the gas-phase reaction Hf(CH3O)3Cp + HOSiH2OSiH2OH → Hf(OSiH2OSiH2OH)(CH3O)2Cp + CH3OH, path: direct proton transfer from the second OH; second reactant: a molecular model of a pair of neighbouring silanols; surface modeled: silica; PW6B95-D3(BJ)//ωB97X-D3(BJ) (remark: not checked against measurements; the saddle lies below the separated products); enthalpy of activation at 298 K (singlet pathway, from separated reactants): -59.2 kJ mol⁻¹
the aqueous equilibrium [AsCl3] + Cl⁻ ⇌ [AsCl4]⁻; PBE0-D3(BJ)/SMD//B3LYP-D4 with no outer waters (remark: the same calculation in ωB97M-V/SMD missed its lab check; the method's mean absolute error on like measurements is 8.8 log units); binding constant expressed as log10 K at 25 °C: 3.1
pristine Co(0001), C atom (in C5MoO5; bonded to O and Mo; one of 2 alike) of reacted Mo(CO)6 (split into C5MoO5 (on Co) and CO (on Co)), 1.19 nm⁻² coverage; r2SCAN+rVV10 (remark: other products may be lower); bond distance R(C–O): 1.14 angstrom; bond distance R(C–Mo): 2.01 angstrom; height along the surface normal, measured from the adsorbate-free slab's topmost heavy atom: 3.9 angstrom
gaseous [Mg(OMe)2]2; PBE0-D3(BJ); shortest Mg–O bond distance between the central atom and a ligand: 1.769 angstrom; maximum Mg-O distance between the central atom and its ligands: 1.932 angstrom; intrinsic atomic orbital charge on the central Mg: 1.70 e; q(Mg) of the central atom from Bader analysis: 1.76 e; distance between the two central atoms: 2.864 angstrom